Relaxed structures from a DFT study of Ni on Si's site at the 90° Shockley partial in Si (Fd-3m)

They can include metastable forms and reference structures, such as a clean host or a free molecule. Learned potentials proposed many of the starting structures, and made any amorphous part.

The defect in the dipole's cell (NiSi575), relaxed in r2SCAN:
576
Lattice="18.8433 -18.9121 -0.0004 21.0148 18.9121 -0.0003 0 0 15.3992" pbc="T T T"
Si 16.458 -12.986 0.045
Si 23.084 -12.988 0.048
Si 18.672 -12.199 0.04
Si 25.256 -12.151 0.041
Si 11.932 -9.846 0.029
Si 18.64 -9.838 0
Si 14.17 -9.044 -0.001
Si 9.704 -5.788 0.047
Si 30.734 3.386 0.044
Si 30.724 5.799 0.033
Si 32.953 6.668 0.043
Si 26.261 9.038 0.002
Si 21.787 9.847 -0.002
Si 28.495 9.854 0.029
Si 15.16 12.18 0.042
Si 21.752 12.208 0.039
Si 17.337 13.005 0.044
Si 23.968 12.994 0.048
Si 21.006 -16.151 0.102
Si 16.558 -15.347 0.086
Si 7.474 -6.658 0.05
Si 9.695 -3.37 0.069
Si 31.793 -2.883 0.108
Si 5.064 -2.749 0.109
Si 35.362 2.762 0.094
Si 8.648 2.899 0.131
Si 4.34 3.57 0.103
Si 17.233 15.357 0.099
Si 23.867 15.355 0.092
Si 19.412 16.162 0.101
Si 37.939 -0.392 0.186
Si 2.476 0.402 0.192
Si 35.681 0.405 0.241
Si 4.735 -0.393 0.261
Si 31.428 -0.592 0.42
Si 9.09 0.62 0.534
Si 29.236 -0.395 1.321
Si 11.362 0.631 1.425
Si 15.754 -0.392 1.694
Si 13.15 -3.471 1.826
Si 19.912 -3.538 1.837
Si 26.45 -3.533 1.831
Si 15.452 -2.737 1.822
Si 22.155 -2.736 1.836
Si 22.518 -0.397 1.802
Si 18.021 0.396 1.759
Si 24.845 0.374 1.793
Si 18.295 2.746 1.818
Si 25.012 2.728 1.832
Si 11.777 2.914 1.786
Si 27.313 3.414 1.83
Si 20.534 3.546 1.831
Si 13.991 3.603 1.804
Si 14.051 5.944 1.845
Si 15.295 -9.836 1.928
Si 21.951 -9.836 1.922
Si 28.517 -9.791 1.871
Si 17.527 -9.052 1.919
Si 24.148 -9.022 1.914
Si 30.719 -6.754 1.868
Si 17.562 -6.688 1.879
Si 24.173 -6.673 1.877
Si 13.085 -5.852 1.88
Si 19.796 -5.898 1.874
Si 26.379 -5.886 1.859
Si 28.626 -2.692 1.898
Si 27.361 5.819 1.883
Si 20.636 5.906 1.868
Si 16.259 6.708 1.867
Si 22.871 6.691 1.877
Si 9.685 6.804 1.864
Si 16.278 9.053 1.908
Si 22.901 9.056 1.917
Si 11.893 9.834 1.869
Si 25.133 9.837 1.927
Si 18.476 9.855 1.917
Si 17.693 -16.14 2.021
Si 19.891 -15.348 2.018
Si 13.093 -13.016 1.973
Si 19.787 -12.99 1.972
Si 15.319 -12.207 1.964
Si 21.986 -12.193 1.966
Si 10.815 -9.026 1.956
Si 10.827 -6.621 1.959
Si 32.903 -5.961 1.971
Si 6.317 -5.889 1.981
Si 32.835 -3.628 2.045
Si 6.243 -3.515 2.021
Si 34.974 -2.755 2.034
Si 8.464 -2.649 2.03
Si 31.962 2.665 2.004
Si 5.438 2.769 2.039
Si 34.182 3.524 2.003
Si 7.567 3.662 2.043
Si 7.507 5.995 1.971
Si 29.603 6.622 1.951
Si 29.611 9.029 1.953
Si 18.437 12.21 1.962
Si 25.107 12.211 1.966
Si 20.636 13.002 1.97
Si 20.529 15.358 2.017
Si 22.727 16.15 2.024
Si 1.404 -0.401 2.11
Si 39.008 0.41 2.106
Si 34.612 -0.409 2.193
Si 5.803 0.421 2.21
Si 32.325 0.327 2.348
Si 8.085 -0.31 2.393
Ni 28.145 0.132 3.233
Si 12.379 -0.301 3.42
Si 14.675 0.41 3.592
Si 12.025 -2.644 3.742
Si 19.102 -0.4 3.686
Si 25.963 -0.444 3.746
Si 21.367 0.402 3.691
Si 28.457 2.416 3.67
Si 15.001 2.755 3.72
Si 21.626 2.754 3.75
Si 17.225 3.541 3.745
Si 10.774 3.762 3.737
Si 18.636 -9.844 3.849
Si 25.223 -9.822 3.843
Si 20.85 -9.052 3.842
Si 14.167 -9.049 3.849
Si 27.418 -9.044 3.798
Si 14.197 -6.667 3.809
Si 20.88 -6.695 3.804
Si 27.414 -6.723 3.784
Si 29.622 -6.022 3.782
Si 16.452 -5.9 3.798
Si 23.094 -5.896 3.8
Si 29.615 -3.708 3.768
Si 16.554 -3.536 3.753
Si 23.196 -3.544 3.769
Si 25.412 -2.752 3.762
Si 18.818 -2.75 3.754
Si 23.892 3.532 3.753
Si 17.325 5.898 3.786
Si 23.98 5.896 3.794
Si 10.779 6.067 3.776
Si 19.542 6.698 3.796
Si 26.237 6.652 3.799
Si 12.995 6.752 3.773
Si 26.261 9.04 3.845
Si 12.994 9.076 3.793
Si 19.571 9.057 3.836
Si 15.193 9.844 3.837
Si 21.787 9.847 3.846
Si 16.55 -15.35 3.937
Si 16.453 -12.99 3.895
Si 23.082 -12.992 3.897
Si 18.669 -12.204 3.89
Si 25.254 -12.157 3.89
Si 11.928 -9.854 3.878
Si 7.474 -6.659 3.899
Si 9.705 -5.789 3.896
Si 9.695 -3.371 3.918
Si 35.352 2.76 3.947
Si 30.713 3.356 3.887
Si 30.716 5.78 3.883
Si 32.946 6.656 3.892
Si 28.495 9.852 3.877
Si 15.159 12.179 3.884
Si 21.752 12.208 3.888
Si 17.335 13.004 3.891
Si 23.968 12.994 3.896
Si 17.233 15.356 3.945
Si 23.868 15.355 3.941
Si 19.411 16.162 3.949
Si 21.006 -16.152 3.951
Si 31.733 -2.84 3.971
Si 5.064 -2.75 3.958
Si 37.932 -0.393 4.037
Si 2.476 0.402 4.042
Si 8.648 2.899 3.98
Si 4.339 3.567 3.953
Si 4.735 -0.393 4.111
Si 35.67 0.403 4.097
Si 31.149 -0.566 4.272
Si 9.092 0.62 4.384
Si 28.79 -0.572 5.197
Si 11.364 0.632 5.275
Si 15.752 -0.391 5.542
Si 22.419 -0.396 5.617
Si 18.019 0.396 5.604
Si 24.684 0.376 5.557
Si 11.778 2.914 5.636
Si 27.319 3.391 5.592
Si 28.517 -9.793 5.72
Si 30.725 -6.77 5.711
Si 17.556 -6.692 5.729
Si 24.151 -6.708 5.73
Si 26.357 -5.952 5.717
Si 13.084 -5.854 5.729
Si 19.788 -5.903 5.723
Si 26.408 -3.623 5.682
Si 13.149 -3.471 5.675
Si 19.895 -3.544 5.687
Si 28.601 -2.885 5.678
Si 15.451 -2.737 5.672
Si 22.128 -2.742 5.682
Si 18.292 2.746 5.666
Si 24.998 2.722 5.665
Si 20.531 3.546 5.675
Si 13.992 3.603 5.653
Si 27.355 5.802 5.696
Si 14.052 5.944 5.693
Si 20.635 5.906 5.715
Si 16.259 6.708 5.715
Si 22.87 6.693 5.722
Si 9.685 6.802 5.713
Si 11.897 9.823 5.717
Si 13.086 -13.019 5.824
Si 19.783 -12.997 5.821
Si 15.314 -12.211 5.814
Si 21.98 -12.204 5.816
Si 21.941 -9.851 5.773
Si 15.291 -9.84 5.778
Si 17.523 -9.056 5.769
Si 10.812 -9.03 5.804
Si 24.136 -9.048 5.766
Si 10.826 -6.623 5.808
Si 32.901 -5.962 5.808
Si 6.317 -5.889 5.829
Si 31.942 2.663 5.849
Si 7.507 5.993 5.821
Si 29.596 6.613 5.794
Si 29.608 9.023 5.801
Si 16.278 9.052 5.755
Si 22.9 9.057 5.764
Si 25.133 9.837 5.771
Si 18.475 9.855 5.766
Si 18.436 12.209 5.809
Si 25.107 12.211 5.813
Si 20.635 13.001 5.818
Si 17.69 -16.144 5.869
Si 19.888 -15.352 5.868
Si 32.833 -3.626 5.872
Si 6.244 -3.516 5.869
Si 34.971 -2.756 5.875
Si 8.465 -2.649 5.879
Si 5.439 2.768 5.888
Si 34.169 3.521 5.858
Si 7.568 3.661 5.893
Si 20.529 15.357 5.864
Si 22.727 16.149 5.873
Si 1.404 -0.402 5.959
Si 34.547 -0.42 6.011
Si 39.007 0.408 5.953
Si 5.805 0.421 6.059
Si 8.087 -0.31 6.243
Si 32.225 0.308 6.156
Si 12.379 -0.301 7.27
Si 27.971 0.318 7.275
Si 14.675 0.412 7.443
Si 19.086 -0.399 7.541
Si 25.702 -0.406 7.488
Si 21.342 0.406 7.544
Si 27.422 -6.74 7.641
Si 29.635 -6.046 7.63
Si 16.45 -5.9 7.649
Si 23.089 -5.895 7.649
Si 29.638 -3.739 7.607
Si 16.55 -3.537 7.605
Si 23.189 -3.54 7.612
Si 25.407 -2.753 7.593
Si 18.811 -2.75 7.606
Si 12.026 -2.643 7.592
Si 28.385 2.653 7.572
Si 14.999 2.758 7.572
Si 21.618 2.757 7.597
Si 17.225 3.541 7.594
Si 23.884 3.536 7.59
Si 10.775 3.761 7.587
Si 17.325 5.898 7.635
Si 23.977 5.899 7.64
Si 10.779 6.067 7.627
Si 26.237 6.645 7.63
Si 12.997 6.749 7.625
Si 19.541 6.698 7.645
Si 12.997 9.071 7.644
Si 16.452 -12.991 7.744
Si 23.081 -12.995 7.747
Si 18.667 -12.205 7.74
Si 25.254 -12.162 7.741
Si 11.928 -9.851 7.729
Si 18.634 -9.845 7.7
Si 25.223 -9.829 7.695
Si 20.848 -9.053 7.692
Si 27.421 -9.057 7.653
Si 14.167 -9.048 7.699
Si 7.474 -6.66 7.748
Si 14.196 -6.667 7.659
Si 20.877 -6.695 7.654
Si 9.704 -5.789 7.745
Si 30.719 3.374 7.747
Si 30.714 5.791 7.735
Si 32.945 6.662 7.743
Si 26.26 9.036 7.684
Si 19.57 9.057 7.685
Si 15.194 9.844 7.683
Si 21.786 9.847 7.694
Si 28.494 9.851 7.724
Si 15.159 12.18 7.726
Si 21.751 12.208 7.736
Si 17.335 13.004 7.739
Si 23.968 12.994 7.743
Si 21.005 -16.154 7.8
Si 16.549 -15.352 7.785
Si 9.695 -3.371 7.768
Si 31.767 -2.88 7.822
Si 5.065 -2.75 7.807
Si 35.35 2.757 7.791
Si 8.649 2.898 7.83
Si 4.339 3.565 7.803
Si 17.232 15.357 7.791
Si 23.868 15.354 7.789
Si 19.41 16.161 7.794
Si 37.913 -0.396 7.869
Si 2.479 0.4 7.888
Si 35.64 0.396 7.914
Si 4.737 -0.394 7.959
Si 31.305 -0.602 8.193
Si 9.093 0.619 8.235
Si 29.046 -0.625 9.087
Si 11.366 0.632 9.127
Si 15.749 -0.391 9.395
Si 24.653 0.407 9.431
Si 26.425 -3.592 9.52
Si 13.149 -3.47 9.526
Si 19.895 -3.542 9.536
Si 28.636 -2.896 9.506
Si 15.45 -2.737 9.523
Si 22.129 -2.737 9.532
Si 22.401 -0.387 9.473
Si 18.013 0.398 9.461
Si 18.291 2.747 9.517
Si 24.972 2.752 9.52
Si 11.779 2.915 9.487
Si 20.529 3.549 9.526
Si 27.271 3.49 9.505
Si 13.992 3.606 9.507
Si 14.05 5.949 9.55
Si 15.293 -9.837 9.628
Si 21.944 -9.847 9.622
Si 28.52 -9.8 9.575
Si 17.524 -9.054 9.619
Si 24.14 -9.041 9.614
Si 30.733 -6.778 9.567
Si 17.556 -6.691 9.579
Si 24.16 -6.698 9.576
Si 13.084 -5.851 9.58
Si 19.788 -5.901 9.574
Si 26.365 -5.929 9.557
Si 20.634 5.908 9.565
Si 27.337 5.866 9.568
Si 29.596 6.63 9.648
Si 16.26 6.707 9.566
Si 22.869 6.695 9.57
Si 9.686 6.797 9.566
Si 16.277 9.052 9.604
Si 22.899 9.058 9.613
Si 11.9 9.817 9.571
Si 25.133 9.837 9.616
Si 18.476 9.853 9.616
Si 17.691 -16.143 9.716
Si 19.889 -15.351 9.716
Si 13.091 -13.014 9.673
Si 19.784 -12.995 9.67
Si 15.317 -12.208 9.664
Si 21.982 -12.201 9.665
Si 10.814 -9.024 9.655
Si 10.827 -6.619 9.659
Si 32.913 -5.979 9.663
Si 6.317 -5.889 9.678
Si 32.855 -3.648 9.729
Si 6.243 -3.516 9.719
Si 34.984 -2.757 9.728
Si 8.464 -2.649 9.73
Si 31.958 2.664 9.705
Si 5.438 2.767 9.738
Si 34.18 3.526 9.705
Si 7.567 3.659 9.743
Si 7.507 5.991 9.672
Si 29.609 9.034 9.652
Si 18.436 12.208 9.658
Si 25.106 12.21 9.66
Si 20.635 13 9.667
Si 20.528 15.356 9.712
Si 22.727 16.147 9.721
Si 1.401 -0.404 9.799
Si 39.003 0.407 9.786
Si 34.611 -0.41 9.883
Si 5.803 0.42 9.909
Si 32.332 0.325 10.044
Si 8.085 -0.311 10.093
Si 12.383 -0.3 11.124
Si 28.041 0.329 11.07
Si 25.756 -0.395 11.31
Si 14.68 0.411 11.3
Si 25.423 -2.738 11.434
Si 12.027 -2.642 11.443
Si 19.087 -0.397 11.397
Si 21.341 0.41 11.407
Si 28.401 2.664 11.413
Si 15.002 2.756 11.423
Si 17.227 3.542 11.448
Si 10.775 3.761 11.439
Si 18.638 -9.84 11.549
Si 25.224 -9.825 11.543
Si 14.169 -9.045 11.549
Si 20.853 -9.048 11.542
Si 27.42 -9.048 11.5
Si 14.198 -6.664 11.51
Si 20.883 -6.689 11.503
Si 27.422 -6.728 11.485
Si 29.638 -6.042 11.483
Si 16.452 -5.898 11.499
Si 23.097 -5.886 11.495
Si 29.65 -3.739 11.455
Si 16.553 -3.535 11.455
Si 23.202 -3.53 11.457
Si 18.815 -2.748 11.458
Si 21.612 2.761 11.451
Si 23.873 3.549 11.452
Si 17.326 5.9 11.488
Si 23.972 5.911 11.495
Si 10.779 6.067 11.48
Si 19.544 6.696 11.498
Si 26.224 6.682 11.497
Si 12.993 6.76 11.482
Si 12.991 9.086 11.509
Si 19.571 9.056 11.537
Si 26.254 9.059 11.543
Si 15.196 9.837 11.537
Si 21.788 9.844 11.547
Si 21.005 -16.154 11.65
Si 16.557 -15.346 11.635
Si 16.457 -12.986 11.594
Si 23.082 -12.993 11.597
Si 18.672 -12.2 11.589
Si 25.254 -12.159 11.591
Si 11.93 -9.846 11.578
Si 7.474 -6.655 11.599
Si 9.705 -5.785 11.596
Si 9.696 -3.369 11.619
Si 35.361 2.763 11.642
Si 30.731 3.387 11.594
Si 30.72 5.802 11.584
Si 32.951 6.668 11.593
Si 28.494 9.859 11.577
Si 15.165 12.168 11.582
Si 21.751 12.206 11.588
Si 17.339 13.001 11.591
Si 23.968 12.989 11.595
Si 17.24 15.353 11.643
Si 23.867 15.352 11.64
Si 19.417 16.16 11.646
Si 31.782 -2.886 11.666
Si 5.063 -2.751 11.657
Si 37.951 -0.393 11.724
Si 2.47 0.399 11.736
Si 8.649 2.899 11.681
Si 4.338 3.566 11.652
Si 4.731 -0.394 11.808
Si 35.702 0.408 11.772
Si 31.343 -0.604 12.034
Si 9.091 0.62 12.085
Si 29.075 -0.6 12.903
Si 11.363 0.631 12.976
Si 28.646 -2.864 13.346
Si 15.761 -0.391 13.253
Si 22.437 -0.384 13.319
Si 18.031 0.396 13.325
Si 24.702 0.408 13.271
Si 11.779 2.913 13.337
Si 27.279 3.498 13.344
Si 28.517 -9.788 13.425
Si 17.562 -6.687 13.429
Si 24.165 -6.689 13.424
Si 30.716 -6.734 13.443
Si 13.086 -5.85 13.43
Si 19.795 -5.896 13.423
Si 26.37 -5.916 13.403
Si 26.437 -3.578 13.364
Si 13.151 -3.469 13.376
Si 19.907 -3.537 13.386
Si 15.453 -2.736 13.375
Si 22.144 -2.732 13.38
Si 18.294 2.746 13.371
Si 24.984 2.754 13.367
Si 20.533 3.544 13.387
Si 13.993 3.604 13.355
Si 14.052 5.945 13.397
Si 20.636 5.905 13.421
Si 27.341 5.871 13.413
Si 16.26 6.709 13.418
Si 22.871 6.691 13.432
Si 9.685 6.806 13.416
Si 11.889 9.849 13.436
Si 13.097 -13.008 13.523
Si 19.786 -12.992 13.521
Si 15.323 -12.203 13.513
Si 21.984 -12.197 13.515
Si 15.297 -9.833 13.478
Si 21.947 -9.842 13.472
Si 17.528 -9.05 13.469
Si 10.815 -9.022 13.505
Si 24.143 -9.034 13.463
Si 10.828 -6.617 13.509
Si 32.915 -5.982 13.513
Si 6.316 -5.888 13.53
Si 7.508 5.996 13.522
Si 29.599 6.633 13.498
Si 29.611 9.037 13.502
Si 16.278 9.053 13.46
Si 22.9 9.056 13.469
Si 25.133 9.837 13.48
Si 18.477 9.854 13.468
Si 18.437 12.208 13.512
Si 25.106 12.21 13.518
Si 20.636 13.001 13.519
Si 17.695 -16.141 13.568
Si 19.892 -15.349 13.567
Si 32.861 -3.658 13.575
Si 6.242 -3.515 13.57
Si 34.988 -2.758 13.577
Si 8.463 -2.648 13.58
Si 31.969 2.676 13.551
Si 5.438 2.769 13.588
Si 34.189 3.534 13.555
Si 7.567 3.663 13.593
Si 20.528 15.357 13.566
Si 22.727 16.148 13.574
Si 1.406 -0.402 13.659
Si 34.65 -0.406 13.716
Si 39.011 0.409 13.652
Si 5.8 0.421 13.758
Si 8.083 -0.31 13.942
Si 32.391 0.344 13.858
Si 28.082 0.342 14.879
Si 12.378 -0.301 14.971
Si 14.673 0.411 15.145
Si 25.804 -0.39 15.166
Si 28.405 2.676 15.249
Si 27.421 -6.708 15.338
Si 16.455 -5.897 15.349
Si 23.103 -5.88 15.345
Si 16.559 -3.534 15.305
Si 23.215 -3.524 15.308
Si 18.824 -2.748 15.308
Si 25.439 -2.728 15.283
Si 12.025 -2.644 15.292
Si 19.126 -0.4 15.257
Si 21.404 0.399 15.277
Si 15.001 2.756 15.272
Si 21.629 2.753 15.307
Si 17.225 3.542 15.298
Si 23.893 3.527 15.315
Si 10.774 3.762 15.287
Si 17.326 5.899 15.338
Si 10.779 6.067 15.327
Si 19.542 6.698 15.348
Si 12.995 6.753 15.326
Si 12.994 9.077 15.349
Si 25.227 -9.815 15.394
Si 20.855 -9.044 15.391
Si 27.422 -9.032 15.351
Si 14.2 -6.663 15.359
Si 20.888 -6.686 15.353
Si 29.614 -5.957 15.361
Si 29.616 -3.619 15.353
Si 23.982 5.893 15.352
Si 26.239 6.65 15.362
Si 19.571 9.057 15.388
Si 15.194 9.845 15.39
